Simulation summary

Compound; Symmetry; Theory; Remark; Result; measured
LiCu2Ge; Fm-3m; the RPA on formation and cohesion (on PBEsol's orbitals); -; "RPA-calculated E_form -0.20 eV atom⁻¹; RPA atomization energy per atom 3.09 eV atom⁻¹"; -
Al3Au2CuMg3; P-62m, no. 189; r2SCAN meta-GGA; -; net magnetic moment μ 0.0 μ_B/atom; -
OsMn3; P4/mmm, no. 123; r2SCAN meta-GGA; -; net magnetic moment μ 1.0 μ_B/atom; -
PdTl2F4; I4/mmm, no. 139; r2SCAN meta-GGA; -; "mass density 7.77 g/cm3; E_coh 3.40 eV atom⁻¹"; -
CdCa2Cl6; C2/c, no. 15; r2SCAN+rVV10; -; net magnetic moment μ 0.0 μ_B/atom; -
AgCsH2; I4/mcm, no. 140; DD-RSH-CAM with spin-orbit coupling; -; calculated band-gap energy 3.5 eV; -
hexagonal La2O3; -; r2SCAN meta-GGA; -; calculated minimum direct energy gap 4.35 eV; La2O3 (C-form, Ia-3): optical gap 5.6 eV (film, onset of strong absorption, UV absorption edge)
LiLaSiO4; P21/c; r2SCAN meta-GGA; -; net magnetic moment μ 0.0 μ_B/atom; -
CsLaIrO6; P312; r2SCAN meta-GGA; -; net magnetic moment μ 0.0 μ_B/atom; -
CdTlI2Cl; Pmc21, no. 26; r2SCAN+rVV10; -; net magnetic moment μ 0.0 μ_B/atom; -
Fe3Ta2P; P63/mmc, no. 194; r2SCAN meta-GGA; -; E_f -0.4 eV atom⁻¹; -
La6MgZr6F44; F-43m; PBE0; -; E_f -4.1 eV atom⁻¹; -
TaEuCa2O6; R-3, no. 148; r2SCAN meta-GGA; -; E_f -3.2 eV atom⁻¹; -
Pb2Lu; Cmcm, no. 63; r2SCAN meta-GGA; -; calculated band-gap energy 0.0 eV; -
MgP2O6; C2/c; DD-r2SCANH; -; calculated band-gap energy 10.4 eV; -
γ-TeO2; P212121; GGA-PBE; -; "mass density 5.18 g/cm3; energy relative to competing phases 10 meV per atom; E_coh 3.86 eV atom⁻¹"; TeO2 (P41212): density 6.02 g/cm³ (298 K), cohesive energy 241.8 kcal/mol, or 3.495 eV per atom
VNbK2S4; Pmma, no. 51; HSE06 hybrid DFT; -; calculated band-gap energy 1.1 eV; -
VCl5; C2/m, no. 12; r2SCAN+D4; -; calculated band-gap energy 1.1 eV; -
Tl2SrSnTe4; I-42m; r2SCAN+rVV10; -; K_0 24 GPa; -
Rh3SrO6; P-31m, no. 162; r2SCAN meta-GGA; the magnetic order is undecided; net magnetic moment μ 0.0 μ_B/atom; -
CsPbCl3; Imma; r2SCAN+rVV10; -; net magnetic moment μ 0.0 μ_B/atom; -
HoLi2Sb; Fm-3m, no. 225; r2SCAN meta-GGA; -; "mass density 6.51 g/cm3; energy relative to competing phases 343 meV per atom; N(E_F) 0.58 per eV per atom"; -
Al2InTlTe4; I422, no. 97; r2SCAN+rVV10; -; net magnetic moment μ 0.0 μ_B/atom; -
CsBaCl3; P4/nmm; r2SCAN+rVV10; -; E_f -2.7 eV atom⁻¹; -